| crystal | symmetry | functional | shear modulus [GPa] | E [GPa] | negative ratio of transverse to axial strain | theoretical density [g/cm³] | bulk modulus −V(∂P/∂V) [GPa] | elastic anisotropy index Aᵁ |
|---|---|---|---|---|---|---|---|---|
| Ni9InGa2 | No. 123 | r²SCAN | 83.5 | 219 | 0.31 | 9.33 | 192 | 1.2 |
| FePt6Au | No. 123 | r²SCAN | 65.8 | 181 | 0.37 | 19.4 | 240 | 0.50 |
| Sn3PSe2 | No. 139 | r²SCAN+rVV10 | 25.7 | 67.1 | 0.31 | 6.07 | 56.5 | 2.4 |
| Zr4RuPd | No. 123 | r²SCAN | 56.9 | 150 | 0.32 | 8.11 | 134 | 0.26 |